ordered SnS1.5Se0.5 in Ima2, orthorhombic
functional: hybrid DFT (HSE06)
theoretical largest Eg near the Fermi energy: 1.597 eV
theoretical HOMO-LUMO energy gap ΔEHL: 1.597 eV

AgNiAl in I4mm, tetragonal, (110) slab, 10.6 Å film
functional: optB88-vdW
E_vac − EF: 4.63 eV

Mn2B in I4/mcm, tetragonal, (101) slab, 4.8 Å film
functional: DFT (r2SCAN)
remark: doubtful
density of electronic states g(E) within roughly 0.2 eV on either side of the Fermi level: 1.219 states/eV per atom

hcp Pb in P63/mmc, (0001) surface, 17.5 Å film
functional: DFT (LDA)
E_surf: 0.41 J/m²
measured: Pb (Fm-3m): mean surface energy 0.56 J/m² (generally measured just below the melting point)